Computed values

Within a mean-field microkinetic model on optB88-vdW//rev-vdW-DF2 (worse than guessing on published processes), thermal ALD of Cu on Cu(111) from [Cu(Me-amd)]2, then O3, then H2 (doses: 10 Pa for 2 s then 100 Pa for 10 s then 100 Pa for 10 s, with 5 s purges, Me-amd: N,N'-dimethylacetamidinate) (remark: this model missed its lab check; the precursor already loosens a ligand as it lands; the model has no sink for the precursor's carbon, so any that stays limits growth; saturation is unsure, as dense layers rebuild the surface; self-limited growth) is found to have a net per-cycle Cu growth at 100 °C of 3.9 atoms/nm². Within r²SCAN+rVV10, an unsupported 6-cation-layer Hf₀.₅Zr₀.₅O₂ (-111) slab cleaved from the monoclinic P21/c phase (Hf and Zr alternating plane by plane, bare surfaces, 2 In on Hf sites and 1 O vacancy per 44 Å² lateral cell, dopants in the middle layers) (remark: not checked against measurements; the k-mesh can miss a band edge) is found to have a surface ionization potential on the side where the vacuum level lies higher of 6.87 eV, an ionisation energy I measured to the lower of the slab's two vacuum levels of 6.75 eV, an electron affinity (EA) at the higher-vacuum-level face of 3.62 eV, a lower-vacuum-level-side electron affinity of 3.51 eV and a theoretical band gap (counting any surface states) of 3.2 eV. Chromium replacing aluminum in cubic AlAs (net charge: -1, number of unpaired electrons: 4) was studied in DFT-PBEsol (remark: from a small supercell, whose images affect the defect strongly), where its Cr–As distance to the 4 nearest As neighbors equals 2.45 Å. Within r²SCAN+rVV10, the etch step *OH + *OH → *O + H2O(g) (H2O forming from OH and a neighbouring OH; once the site has reacted with 2 HCl) on (110)-oriented RuO₂ with a clean surface (1.18 nm² slab cell) (remark: r2SCAN+rVV10's magnetism here may be an artefact) is found to have an O-H separation at the saddle point (bond formed in the reaction) of 1.31 Å, an oxygen-hydrogen distance in the transition-state geometry, for the bond that breaks of 1.20 Å, a r‡(O-Ru), shorter of two cleaved bonds of 2.06 Å, an O-Ru interatomic distance at the saddle point, longer of two bonds the reaction breaks of 3.07 Å and a lower bound on the barrier's imaginary frequency along the reaction coordinate at the transition state of 1432 1/cm.